Simulation summary

| crystal | symmetry | functional | E − E(I4/mmm ordering) [meV/atom] |
|---|---|---|---|
| Hf2ZrC3 | Cmmm | SevenNet-l3i5 (machine-learned potential) | 1.877 |